1. dimer-reconstructed Si(100)-(2×1) surface with each dimer atom capped by one F, etch step (*Ge)2SiF2 → the surface without it + SiF2(g) (SiF2 leaving; once the site has reacted with 1 F2; Ge in place of two of the site's Si neighbours), cell area 1.18 nm²: RPBE//r2SCAN+rVV10 (remark: r2SCAN+rVV10 missed its lab check on barriers; a higher saddle may lie on the way; the saddle covers only part of the step) activation barrier 1.91 eV, reverse barrier (from the adsorbed products) 0.29 eV, overall barrier (largest rise from any state to a later one, desorption included) 1.91 eV
2. amorphous SiO2 surface with an OH density of 4.1 nm⁻², reaction O-H* + SiH3(NSi2H6) → O-SiH3* + disilazane, supercell area of 1.45 nm²: rev-vdW-DF2//r2SCAN+rVV10 (remark: r2SCAN+rVV10 missed its lab check on barriers; one patch of a glass that a learned potential made; the slab has a lower form) activation barrier (from the adsorbed state) 0.52 eV, transition-state energy (relative to the separated reactants) -0.15 eV
3. clean GaAs(001)(2×4)-β2, reaction AsH2C(CH3)3(g) → AsHC(CH3)3* + H* (dissociative adsorption; AsHC(CH3)3 goes to the Ga atom and H to the As atom) at a threefold atom at the trench's edge and the dimer atom that it bears (bare Ga and bare As), surface supercell of 2.55 nm²: r2SCAN+rVV10 (remark: this method missed its lab check on barriers) activation barrier (from the adsorbed state) 1.08 eV, transition-state energy (relative to the separated reactants) -0.08 eV, reverse barrier 0.82 eV
4. otherwise H-passivated C(111) diamond surface, reaction H(g) + CH3* → CH2* + H2(g) (abstraction by a radical) at a surface C atom, C-H at a neighbouring site, 0.88 nm² periodic surface cell: HSE06-D3(BJ)//r2SCAN+rVV10 with a ωB97M-V cluster correction (remark: r2SCAN+rVV10 missed its lab check on barriers) activation barrier (from the adsorbed state) 0.51 eV, transition-state energy (relative to the separated reactants) 0.51 eV, reverse barrier (from the adsorbed products) 0.71 eV, overall barrier (largest rise from any state to a later one, desorption included) 0.51 eV